{"formula": "cubic RuGe", "sg": "P213, cubic", "case": "(100) surface", "xc": "band alignment (HSE06, as a correction to r2SCAN+rVV10)", "remark": "about 0.4 eV more on a face of like energy", "margin for making oxygen at pH 7 by HSE06 [eV]": -0.69, "limiting margin for splitting neutral water by HSE06 at the most stable face [eV]": -0.69}